Simulation summary

When the (111) facet of Li$_{2}$PtSb [F$\bar{4}$3m] is calculated with r2SCAN+rVV10, the specific surface energy is 0.8 J/m2.

When the (0001) facet of Ba$_{2}$SrMgTa$_{2}$O$_{9}$ [P$\bar{3}$m1] is calculated with DFT (r2SCAN), the specific surface energy is 1.3 J/m2.

When the (001) facet of Sc$_{3}$Mn$_{18}$Sn$_{19}$ [Cm] is calculated with DFT (r2SCAN), the specific surface energy is 0.2 J/m2.

When the (100) facet of aluminum selenide (Al$_{2}$Se$_{3}$) [Cc] is calculated with DFT (r2SCAN) (remark: may be polar), the specific surface energy is 0.5 J/m2.

When the (01$\bar{1}$2) facet of hexagonal lanthana [P$\bar{3}$m1] is calculated with DFT (r2SCAN), the specific surface energy is 0.9 J/m2.

We ran DFT (r2SCAN) on the (121) facet of Ta$_{3}$Co$_{3}$GaSiAs [P2$_{1}$2$_{1}$2$_{1}$] (no spin) and found that its specific surface energy is 2.4 J/m2.

We ran DFT (r2SCAN) on the (001) facet of TiCuAg$_{2}$ [P4/nmm] and found that its specific surface energy is 1.0 J/m2.

When the (111) facet of Fe$_{8}$Ga [C2/m] is calculated with DFT (r2SCAN), the specific surface energy is 2.5 J/m2.

When the (0001) facet of RbNiVO$_{4}$ [R$\bar{3}$] is calculated with r2SCAN+U, the specific surface energy is 0.1 J/m2.

When the (010) surface of Ba5SrMg2Si4O16 [C2] is calculated with DFT (r2SCAN), the specific surface energy is 1.0 J/m2.

When the (101) facet of VMo$_{2}$B$_{4}$ [Immm] is calculated with DFT (r2SCAN), the specific surface energy is 2.6 J/m2.

When the (1-10) surface of Zn9In(CN2)10 [P1] is calculated with DFT (r2SCAN) (remark: may be polar), the specific surface energy is 0.4 J/m2.

We ran DFT (r2SCAN) on the (110) facet of NbPtAl [Cmcm] and found that its specific surface energy is 2.0 J/m2.

We ran DFT (r2SCAN) on the (001) facet of Li$_{2}$GdSiN$_{3}$ [C2/m] and found that its specific surface energy is 1.0 J/m2.

When the (211) surface of TiAl7 [Fm-3m] is calculated with DFT (r2SCAN), the specific surface energy is 1.1 J/m2.

When the (001) facet of Ba$_{2}$La(CO$_{3}$)$_{3}$F [P2$_{1}$/m] is calculated with DFT (r2SCAN), the specific surface energy is 0.5 J/m2.

We ran r2SCAN+rVV10 on the (001) facet of HfZr$_{3}$TiTcSe$_{12}$ [P1] and found that its specific surface energy is 0.2 J/m2.

When the (310) facet of Ta$_{35}$WN$_{18}$ [Cm] is calculated with DFT-PBEsol, the specific surface energy is 3.2 J/m2.

We ran DFT (r2SCAN) on the (511) facet of Ti$_{2}$Ir$_{2}$PtZn [Cmmm] and found that its specific surface energy is 1.8 J/m2.

We ran DFT (r2SCAN) on the (110) surface of SiAs2O5 [Cmc21] and found that its specific surface energy is 0.0 J/m2.

When the (10-2) surface of Y2SiO5 [P21/c] is calculated with DFT (r2SCAN), the specific surface energy is 0.9 J/m2.

We ran DFT (r2SCAN) on the (11$\bar{1}$) facet of BiMg$_{16}$Sb$_{7}$N$_{24}$ [Pm] and found that its specific surface energy is 1.7 J/m2.

We ran DFT (r2SCAN) on the (110) facet of PrRhGe$_{2}$ [Cmcm] and found that its specific surface energy is 1.2 J/m2.

We ran DFT (r2SCAN) on the (111) facet of Cu$_{6}$HfWTe$_{4}$Se$_{4}$ [F$\bar{4}$3m] and found that its specific surface energy is 0.5 J/m2.

We ran r2SCAN+rVV10 on the (10-1) surface of N3SO2F [Cc] (remark: may be polar) and found that its specific surface energy is 0.3 J/m2.

When the (110) facet of ordered InAs$_{0.5}$P$_{0.5}$ [I$\bar{4}$2d] is calculated with DFT (r2SCAN), the specific surface energy is 0.6 J/m2.

When the (0001) facet of LiSr$_{3}$CdAsS$_{3}$ [R3m] is calculated with DFT (r2SCAN), the specific surface energy is 0.4 J/m2.

When the (001) facet of Mg$_{2}$Ni$_{2}$Ta$_{2}$O$_{9}$ [Pbcn] is calculated with r2SCAN+U, the specific surface energy is 1.4 J/m2.

We ran DFT (r2SCAN) on the (101) facet of Zn$_{15}$Hf$_{16}$OsO$_{48}$ [P1] (remark: perhaps lowered by a distortion) and found that its specific surface energy is 1.6 J/m2.

We ran DFT (r2SCAN) on the (110) facet of Co$_{2}$FeSi [F$\bar{4}$3m] and found that its specific surface energy is 2.1 J/m2.

We ran DFT (r2SCAN) on the (01$\bar{1}$5) facet of YRh$_{3}$ [R$\bar{3}$m] and found that its specific surface energy is 2.0 J/m2.

When the (100) facet of Cs$_{6}$TaO$_{4}$ [C222$_{1}$] is calculated with r2SCAN+rVV10, the specific surface energy is 0.1 J/m2.